At the r2SCAN-D4/SMD//B3LYP-D4 level, the aqueous oxidation of the Zn-Te bond of Zn(OH)(H2O)2-TeH (a cluster model of ZnTe) by Br2 (3 further explicit waters, etchant at 1 mol/L, multistep oxidation) (remark: this method missed its lab check; no saddle was found, so a constrained structure stands in for it; in ωB97M-V/SMD it lies below a neighboring minimum, so is no barrier from that side; includes the metal's uptake of water; the metal may hold too few waters) shows a Gibbs free energy of TS2 (Br–Br bond cleavage) relative to the separated reactants at 25 °C of -94.9 kJ mol⁻¹ and a free energy of the Te–Br bond-forming transition state TS3 relative to the isolated reactants at 25 °C of -126.5 kJ mol⁻¹. According to PBE0-D3(BJ)/SMD//B3LYP-D4, the aqueous cleavage of the Si-N bond of SiF2-NH in the ring SiF2NH(SiH2NH)3 (a cluster model of silicon nitride) by acid hydrolysis with H3O⁺ (3 further explicit waters, etchant at 1 mol/L, associative path) (remark: this method missed its lab check; in ωB97M-V/SMD it lies below a neighboring minimum, so is no barrier from that side) has a Gibbs free energy change from the isolated reactants to the second transition state (hydrogen transfer) at 25 °C of 16.6 kJ mol⁻¹. According to LC-ωPBE-D3(BJ)/SMD//B3LYP-D4, the Si-Si cleavage reaction between F⁻(aq) and the SiH(SiH$_{3}$)$_{2}$-SiH$_{3}$ cluster model of silicon (no further explicit waters, etchant at 1 mol/L, associative path) (remark: this method missed its lab check; no saddle was found, so a constrained structure stands in for it; with so few waters the separated reactants lie too high, so the etchant seems too reactive) has a Gibbs free energy of TS2 (Si–Si bond cleavage) relative to the separated reactants at 25 °C of 69.2 kJ mol⁻¹. At the ωB97M-V/SMD//B3LYP-D4 level, the aqueous cleavage of the Si-O bond of Si(OH)3-OSn(OH)3 (a cluster model of a silicate of Sn) by H3PO4 (3 further explicit waters, etchant at 1 mol/L, associative path) (remark: this method missed its lab check; in ωB97M-V/SMD it lies below a neighboring minimum, so is no barrier from that side; includes the metal's uptake of water; the metal may hold too few waters; forms with a further bridge, which can be much lower, were left out) shows a Gibbs free energy change from the isolated reactants to the second transition state (hydrogen transfer) at 25 °C of -19.0 kJ mol⁻¹ and a ΔG(TS4) vs. separated reactants (H transfer, 25 °C) of -2.7 kJ mol⁻¹. According to LC-ωPBE-D3(BJ)/SMD//B3LYP-D4, aqueous Si-C hydrolysis of low-k OSG (cluster model Si(CH$_{3}$)(OH)$_{2}$-CH$_{3}$) (3 further explicit waters, in pure water, dissociative path) (remark: this method missed its lab check; no saddle was found, so a constrained structure stands in for it) has a relative free energy of TS2 at 25 °C (Si-O bond formation, separated reactants taken as zero) of 123.0 kJ mol⁻¹. According to LC-ωPBE-D3(BJ)/SMD//B3LYP-D4, the aqueous cleavage of the Si-O bond of Si(OH)3-OSO2OH (a cluster model of SiO2 in sulfuric acid) by OH⁻ with N(CH3)4⁺ (3 further explicit waters, etchant at 1 mol/L, its parts already together, associative path) (remark: this method missed its lab check; no saddle was found, so a constrained structure stands in for it) has a free-energy change from the separated reactants to the second transition state (Si–O bond scission accompanied by hydrogen transfer) at 25 °C of -98.0 kJ mol⁻¹. According to ωB97M-V/C-PCM//B3LYP-D4, the HO$_{2}$⁻(aq) oxidation of the Si–C bond of the SiC or SiCO cluster model Si(OH)F$_{2}$–CH$_{2}$SiH$_{3}$ (3 further explicit waters, etchant at 1 mol/L, multistep oxidation) (remark: this method missed its lab check; probably too high, as this functional overestimates saddles with a long O-O bond) has a Gibbs energy of the second transition state relative to the separated reactants (C-O forms, Si-C breaks and O-O breaks, 25 °C) of 80.0 kJ/mol. At the ωB97M-V/C-PCM//B3LYP-D4 level, the hydrolytic splitting of the Ge–Ge bond of the Ge model cluster Ge(GeH$_{3}$)$_{2}$(OH)-GeH$_{3}$ in water with the help of H$_{3}$PO$_{4}$ (3 further explicit waters, etchant at 1 mol/L, direct path with no adduct) (remark: this method missed its lab check; in ωB97M-V/SMD it lies below a neighboring minimum, so is no barrier from that side) shows a Gibbs free energy change from the isolated reactants to the second transition state (involving 3 H transfers) at 25 °C of 147.4 kJ mol⁻¹. According to r2SCAN-D4/SMD//B3LYP-D4, scission of the boron–oxygen bond of BF$_{2}$-OSi(OH)$_{3}$, a cluster model of borosilicate glass, by a pair of HF molecules in water (3 further explicit waters, etchant at 1 mol/L, its parts already together, associative path) (remark: this method missed its lab check; in ωB97M-V/SMD it lies below a neighboring minimum, so is no barrier from that side) has a Gibbs free energy change from the isolated reactants to the second transition state (involving 2 H transfers) at 25 °C of -34.5 kJ mol⁻¹. According to ωB97M-V/SMD//B3LYP-D4, the aqueous cleavage of the Si-N bond of the silicon-rich nitride cluster model Si(SiH$_{3}$)$_{3}$-NHSiH$_{3}$ by HF$_{2}$⁻ (3 further explicit waters, etchant at 1 mol/L, associative path) (remark: this method missed its lab check; no saddle was found, so a constrained structure stands in for it) has a ΔG$_{TS2}$ relative to the free reactants (Si-N breaking, T = 25 °C) of 6.6 kJ mol⁻¹. According to ωB97M-V/C-PCM//B3LYP-D4, the silicon nitride wet-etch step in which H2O cleaves the Si-N bond of the model cluster Si(OH)$_{3}$-NHSiH$_{3}$ in aqueous solution (4 further explicit waters, in pure water, associative path) (remark: this method missed its lab check; in ωB97M-V/SMD it lies below a neighboring minimum, so is no barrier from that side) has a Gibbs free energy change from the isolated reactants to the second transition state (hydrogen transfer) at 25 °C of 88.9 kJ mol⁻¹ and a ΔG‡ of TS3 (step with 2 H transfers) with respect to the separated reactants at 25 °C of 84.4 kJ mol⁻¹. At the LC-ωPBE-D3(BJ)/SMD//B3LYP-D4 level, the aqueous cleavage of the Ti-O bond of Ti(OH)3-OTi(OH)3 (a cluster model of TiO2) by HF with H3O⁺ (3 further explicit waters, etchant at 1 mol/L, its parts already together, a path on which the metal first binds the new group) (remark: this method missed its lab check; no saddle was found, so a constrained structure stands in for it; includes the metal's uptake of water; the metal may hold too few waters; forms with a further bridge, which can be much lower, were left out) shows a ΔG$_{TS2}$ relative to the free reactants (Ti-O breaking, T = 25 °C) of -34.0 kJ mol⁻¹. According to PBE0-D3(BJ)/SMD//B3LYP-D4, aqueous-phase scission of the silicon–oxygen bond in Si(OH)$_{2}$F-OSiH$_{3}$ (a molecular model for SiO$_{2}$) by the HF$_{2}$⁻ ion (2 further explicit waters, etchant at 1 mol/L, associative path) (remark: this method missed its lab check; in ωB97M-V/SMD it lies below a neighboring minimum, so is no barrier from that side; the vibrations don't confirm a saddle) has a Gibbs free energy change from the isolated reactants to the second transition state (hydrogen transfer) at 25 °C of 25.8 kJ mol⁻¹. According to ωB97M-V/C-PCM//B3LYP-D4, the aqueous cleavage of the Si-Ge bond of Si(OH)-Ge at a corner of a ten-atom cage cut from silicon and capped with H, as on a (111) face, with Si elsewhere (a cluster model of SiGe) by HF (3 further explicit waters, etchant at 1 mol/L, associative path) (remark: this method missed its lab check; no saddle was found, so a constrained structure stands in for it) has a ΔG$_{TS2}$ relative to the free reactants (Si-Ge breaking, T = 25 °C) of 74.9 kJ mol⁻¹. At the LC-ωPBE-D3(BJ)/SMD//B3LYP-D4 level, H$_{3}$PO$_{4}$-promoted Si–N hydrolysis of the silicon nitride model cluster Si(OH)$_{3}$-NHSiF$_{3}$ in water (3 further explicit waters, etchant at 1 mol/L, associative path) (remark: this method missed its lab check; in ωB97M-V/SMD it lies below a neighboring minimum, so is no barrier from that side) shows a Gibbs free energy change from the isolated reactants to the second transition state (hydrogen transfer) at 25 °C of 51.5 kJ mol⁻¹ and a TS3 free energy vs. free reactants (Si-N bond rupture, 25 °C) of 47.3 kJ mol⁻¹. According to r2SCAN-D4/SMD//B3LYP-D4, the aqueous cleavage of the Si-Si bond of SiH2(SiH3)-SiH3 (a cluster model of silicon) by HF2⁻ (no further explicit waters, etchant at 1 mol/L, associative path) (remark: this method missed its lab check; in ωB97M-V/SMD it lies below a neighboring minimum, so is no barrier from that side; with so few waters the separated reactants lie too high, so the etchant seems too reactive) has a Gibbs free energy of TS2 (Si–Si bond cleavage) relative to the separated reactants at 25 °C of 75.4 kJ mol⁻¹ and a free energy of the H-transfer transition state TS3 relative to the isolated reactants at 25 °C of 73.2 kJ mol⁻¹. According to ωB97M-V/C-PCM//B3LYP-D4, the aqueous cleavage of the Ge-O bond of Ge(OH)3-OGe(OH)3 (a cluster model of GeO2) by H3PO4 (1 further explicit water, etchant at 1 mol/L, associative path) (remark: this method missed its lab check; in ωB97M-V/SMD it lies below a neighboring minimum, so is no barrier from that side) has a Gibbs free energy change from the isolated reactants to the second transition state (hydrogen transfer) at 25 °C of 7.6 kJ mol⁻¹ and a Gibbs free energy change at 25 °C on going from the separated reactants to transition state 4 (breaking of the Ge-O bond) of 18.2 kJ mol⁻¹. At the LC-ωPBE-D3(BJ)/SMD//B3LYP-D4 level, the aqueous cleavage of the Si-Si bond of SiH$_{3}$-SiH$_{3}$ (a cluster model of silicon) by F⁻ (1 further explicit water, etchant at 1 mol/L, associative path) (remark: this method missed its lab check; no saddle was found, so a constrained structure stands in for it; in ωB97M-V/SMD it lies below a neighboring minimum, so is no barrier from that side; with so few waters the separated reactants lie too high, so the etchant seems too reactive) shows a Gibbs free energy of TS2 (Si–Si bond cleavage) relative to the separated reactants at 25 °C of 63.9 kJ mol⁻¹. According to PBE0-D3(BJ)/SMD//B3LYP-D4, the In-P hydrolysis step in acidic wet etching of InP (modeled by the In(OH)$_{2}$(H$_{2}$O)-PH$_{2}$ cluster) with aqueous H$_{3}$O⁺ (no further explicit waters, etchant at 1 mol/L, hydrolysis) (remark: this method missed its lab check; in ωB97M-V/SMD it lies below a neighboring minimum, so is no barrier from that side; includes the metal's uptake of water; the metal may hold too few waters; with so few waters the separated reactants lie too high, so the etchant seems too reactive) has a ΔG$_{TS2}$ relative to the free reactants (In-P breaking, T = 25 °C) of -20.9 kJ mol⁻¹. At the ωB97M-V/SMD//B3LYP-D4 level, the aqueous-phase hydrolysis of the Si-C linkage by H$_{3}$O⁺ in the Si(OH)$_{3}$-CH$_{3}$ cluster representing a low-κ organosilicate dielectric (2 further explicit waters, etchant at 1 mol/L, dissociative path) (remark: this method missed its lab check; in ωB97M-V/SMD it lies below a neighboring minimum, so is no barrier from that side; probably too high, as the hydronium must stay beside the bond) shows a Gibbs free energy change from the isolated reactants to the second transition state (hydrogen transfer) at 25 °C of 134.0 kJ mol⁻¹. According to PBE0-D3(BJ)/SMD//B3LYP-D4, the aqueous reaction of water with the InP model cluster In(OH)$_{2}$(H$_{2}$O)-PH$_{2}$ that breaks the In–P bond (4 further explicit waters, in pure water, hydrolysis) (remark: this method missed its lab check; in ωB97M-V/SMD it lies below a neighboring minimum, so is no barrier from that side; includes the metal's uptake of water; the metal may hold too few waters) has a ΔG$_{TS2}$ relative to the free reactants (In-P breaking, T = 25 °C) of 36.4 kJ mol⁻¹. At the PBE0-D3(BJ)/SMD//B3LYP-D4 level, the aqueous cleavage of the Ge-Ge bond of Ge(GeH3)(OH)2-GeH3 (a cluster model of germanium) by HF (2 further explicit waters, etchant at 1 mol/L, direct path with no adduct) (remark: this method missed its lab check; in ωB97M-V/SMD it lies below a neighboring minimum, so is no barrier from that side) shows a Gibbs free energy change from the isolated reactants to the second transition state (hydrogen transfer) at 25 °C of 121.3 kJ mol⁻¹. At the r2SCAN-D4/SMD//B3LYP-D4 level, aqueous-phase scission of the silicon–nitrogen bond in Si(CH$_{3}$)(OH)$_{2}$-NHSiH$_{3}$ (a molecular model for SiCN) by the H$_{2}$F$_{3}$⁻ ion (3 further explicit waters, etchant at 1 mol/L, associative path) (remark: this method missed its lab check; in ωB97M-V/SMD it lies below a neighboring minimum, so is no barrier from that side) shows a ΔG$_{TS2}$ relative to the free reactants (Si-N breaking, T = 25 °C) of 0.0 kJ mol⁻¹. According to r2SCAN-D4/SMD//B3LYP-D4, the aqueous cleavage of the Si-O bond of Si(OSiH3)F2-OSiH3 (a cluster model of SiO2) by H3PO4 with H3O⁺ (3 further explicit waters, etchant at 1 mol/L, its parts already together, associative path) (remark: this method missed its lab check; in ωB97M-V/SMD it lies below a neighboring minimum, so is no barrier from that side) has a Gibbs free energy change from the isolated reactants to the second transition state (hydrogen transfer) at 25 °C of 49.3 kJ mol⁻¹. According to r2SCAN-D4/SMD//B3LYP-D4, the breaking of the Ge-O bond in a cluster model of GeO$_{2}$, Ge(OH)$_{3}$-OGe(OH)$_{3}$, on reaction with HF in the aqueous phase (1 further explicit water, etchant at 1 mol/L, associative path) (remark: this method missed its lab check; in ωB97M-V/SMD it lies below a neighboring minimum, so is no barrier from that side) has a Gibbs free energy change from the isolated reactants to the second transition state (hydrogen transfer) at 25 °C of 2.7 kJ mol⁻¹. At the r2SCAN-D4/SMD//B3LYP-D4 level, the aqueous cleavage of the Si-O bond of Si(OSiH3)2(OH)-OH (a cluster model of SiO2) by HF (3 further explicit waters, etchant at 1 mol/L, associative path) (remark: this method missed its lab check) shows a Gibbs free energy change from the isolated reactants to the second transition state (involving 3 H transfers) at 25 °C of 38.2 kJ mol⁻¹ and a Gibbs energy of the third reaction intermediate (adduct) minus the summed Gibbs energies of the individual reactants at 25 °C of 20.7 kJ mol⁻¹. At the ωB97M-V/SMD//B3LYP-D4 level, scission of the silicon–oxygen bond of Si(OH)$_{3}$-OC(O)CH$_{3}$, a cluster model of deposited SiO$_{2}$, by H$_{3}$PO$_{4}$ in water (3 further explicit waters, etchant at 1 mol/L, associative path) (remark: this method missed its lab check; in ωB97M-V/SMD it lies below a neighboring minimum, so is no barrier from that side) shows a free energy at 25 °C of the transition state TS2 for Si–O cleavage with 2-fold H transfer relative to the reactants at infinite separation of 27.6 kJ mol⁻¹. According to PBE0-D3(BJ)/SMD//B3LYP-D4, HF-induced Sn–N bond rupture in the oxidized tin nitride surface model SnF$_{3}$-NHSn(OH)$_{3}$ under aqueous conditions (3 further explicit waters, etchant at 1 mol/L, a path on which the metal first binds the new group) (remark: this method missed its lab check; no saddle was found, so a constrained structure stands in for it; includes the metal's uptake of water; the metal may hold too few waters; forms with a further bridge, which can be much lower, were left out) has a ΔG$_{TS2}$ relative to the free reactants (Sn-N breaking, T = 25 °C) of -78.2 kJ mol⁻¹. According to LC-ωPBE-D3(BJ)/SMD//B3LYP-D4, the aqueous reaction of water with the SiGe model cluster Si(GeH$_{3}$)$_{3}$-OH that breaks the Si–O bond (3 further explicit waters, in pure water, associative path) (remark: this method missed its lab check; in ωB97M-V/SMD it lies below a neighboring minimum, so is no barrier from that side) has a free-energy change from the separated reactants to the second transition state (Si–O bond scission accompanied by hydrogen transfer) at 25 °C of 86.7 kJ mol⁻¹. According to ωB97M-V/C-PCM//B3LYP-D4, the aqueous cleavage of the Si-O bond of Si(OSiH3)2(SiH3)-OSiH3 (a cluster model of silicon's native oxide) by H3PO4 (3 further explicit waters, etchant at 1 mol/L, associative path) (remark: this method missed its lab check; in ωB97M-V/SMD it lies below a neighboring minimum, so is no barrier from that side) has a free-energy change from the separated reactants to the second transition state (Si–O bond scission accompanied by hydrogen transfer) at 25 °C of 75.1 kJ mol⁻¹. According to PBE0-D3(BJ)/SMD//B3LYP-D4, Si–N bond hydrolysis of the Si₃N₄ cluster model Si(NHSiH$_{3}$)$_{2}$(OH)–NHSiH$_{3}$ in water, assisted by CH₃COOH (3 further explicit waters, etchant at 1 mol/L, associative path) (remark: this method missed its lab check; in ωB97M-V/SMD it lies below a neighboring minimum, so is no barrier from that side) has a ΔG$_{TS2}$ relative to the free reactants (Si-N breaking, T = 25 °C) of 29.7 kJ mol⁻¹. At the ωB97M-V/SMD//B3LYP-D4 level, the aqueous cleavage of the Ge-Ge bond of Ge(OGeH3)(GeH3)2-GeH3 (a cluster model of germanium under its native oxide) by HF (3 further explicit waters, etchant at 1 mol/L, direct path with no adduct) (remark: this method missed its lab check; in ωB97M-V/SMD it lies below a neighboring minimum, so is no barrier from that side) shows a Gibbs free energy change from the isolated reactants to the second transition state (hydrogen transfer) at 25 °C of 121.4 kJ mol⁻¹.